formula, space group, system, theory, remark, result
MgCN2 (magnesium cyanamide), P63/mmc, H_i, r2SCAN with HSE06 band edges, -, transition level above valence band (+1/-1) 2.50 eV; transition level below conduction band (+1/-1) 2.47 eV
X1-LSO, -, H_i, HSE06, -, transition level above valence band (+1/-1) 4.18 eV; transition level below conduction band (+1/-1) 2.17 eV
ordered Hf0.5Zr0.5O2, Pc, "(Sr_Hf + F_O) complex, an ordered alloy", PBE0, the host may rearrange around F_O–Sr_Hf(+1), transition level above valence band (+1/-1) 1.44 eV
Bi6TeO12, R-3, Fe on Te's site, r2SCAN+rVV10 with HSE06 band edges, further charges may be stable, transition level above valence band (+2/+1) 0.57 eV; transition level below conduction band (+2/+1) 2.96 eV; transition level above valence band (+1/-1) 0.74 eV; transition level below conduction band (+1/-1) 2.79 eV; transition level above valence band (-1/-2) 1.46 eV; transition level below conduction band (-1/-2) 2.06 eV
Ag3PS4 (silver thiophosphate), Pmn21, "Ni_Ag, site 4b at 0.22 0.3 0.45", HSE06, -, transition level above valence band (+1/0) 0.61 eV; transition level below conduction band (+1/0) 1.63 eV
Zn2SnSiP4, I-4, interstitial H, HSE06, -, transition level above valence band (+1/-1) 1.33 eV; transition level below conduction band (+1/-1) 0.62 eV
bixbyite indium oxide, Ia-3, (W_In + Ge_In) complex, PBE0, -, transition level above valence band (+4/+2) 2.86 eV
Ga2TeS4, I4/m, v_S, DD-RSH-CAM, -, transition level above valence band (+2/0) 0.65 eV; transition level below conduction band (+2/0) 2.13 eV; transition level above valence band (0/-1) 1.14 eV; transition level below conduction band (0/-1) 1.65 eV
hexagonal lanthanum oxide, -, Y_La, HSE06, a level of Y_La(-1) may be missing, transition level above valence band (0/-1) 5.12 eV; transition level below conduction band (0/-1) 0.19 eV
TiSiO4 (titanium orthosilicate), F-43m, Al_Ti, r2SCAN with HSE06 band edges, further charges may be stable, transition level above valence band (0/-1) 2.13 eV; transition level below conduction band (0/-1) 3.73 eV
fluorite calcium fluoride, -, (F_i + v_Ca) complex, PBE0, the host may rearrange around v_Ca–F_i(+2); the host may rearrange around v_Ca–F_i(+1), transition level above valence band (+2/+1) 0.96 eV
monoclinic hafnium oxide, -, (F_i + Sn_Hf) complex, PBE0, Sn_Hf–F_i(+1) can rearrange into a lower defect; Sn_Hf–F_i(+1) is lower with its parts further apart; Sn_Hf–F_i can rearrange into a lower defect, transition level above valence band (+1/0) 0.98 eV
bismuth molybdenum oxide Bi10Mo3O24, C2, "Sn_Bi, site 4c at 0.24 0.48 0.81", r2SCAN with HSE06 band edges, -, transition level above valence band (+1/-1) 2.11 eV; transition level below conduction band (+1/-1) 1.71 eV
rock-salt magnesium sulfide, -, O_S, HSE06, -, transition level above valence band (+2/0) 0.12 eV; transition level below conduction band (+2/0) 3.69 eV
BaCaMgAsP, Cmc21, v_As, r2SCAN+rVV10 with HSE06 band edges, further charges may be stable, transition level above valence band (+2/+1) 0.49 eV; transition level below conduction band (+2/+1) 0.83 eV; transition level above valence band (+1/0) 1.29 eV; transition level below conduction band (+1/0) 0.02 eV
CaSe2O5 (calcium diselenite), Pbca, O_i, DD-RSH-CAM, -, transition level above valence band (-1/-2) 3.27 eV; transition level below conduction band (-1/-2) 3.32 eV
calcium aluminum sulfide CaAl4S7, Pmn21, Li_Ca, r2SCAN with HSE06 band edges, -, transition level above valence band (0/-1) 1.25 eV; transition level below conduction band (0/-1) 3.27 eV
M-type holmium tantalate, -, Ta_i, DD-RSH-CAM, further charges may be stable; 4f levels left out, transition level above valence band (0/-1) 5.47 eV; transition level below conduction band (0/-1) 1.50 eV
Cu2MgSnS4 (copper magnesium tin sulfide), I-42m, H_i, r2SCAN with HSE06 band edges, -, transition level above valence band (+1/-1) 1.14 eV; transition level below conduction band (+1/-1) 0.34 eV
pre-perovskite lead titanate, -, Nb_Ti, DD-RSH-CAM, -, transition level above valence band (+1/0) 3.58 eV; transition level below conduction band (+1/0) 0.76 eV
orthorhombic germanium monosulfide, -, v_S, r2SCAN+rVV10 with HSE06 band edges, further charges may be stable, transition level above valence band (+2/+1) 0.36 eV; transition level below conduction band (+2/+1) 1.33 eV; transition level above valence band (+1/0) 0.50 eV; transition level below conduction band (+1/0) 1.19 eV; transition level above valence band (0/-1) 0.99 eV; transition level below conduction band (0/-1) 0.69 eV
CdGa4Sb4Se, R3m, Li_Cd, r2SCAN+rVV10 with HSE06 band edges, -, transition level above valence band (0/-1) 0.03 eV; transition level below conduction band (0/-1) 0.77 eV
natrotantite (Na2Ta4O11), -, H_i, HSE06, -, transition level above valence band (+1/-1) 4.23 eV; transition level below conduction band (+1/-1) 0.79 eV
magnesium zinc sulfide Mg2ZnS3, Cc, "Al_Mg, site 4a at 0 0.08 0", DD-RSH-CAM, -, transition level above valence band (+1/-1) 4.65 eV; transition level below conduction band (+1/-1) 0.40 eV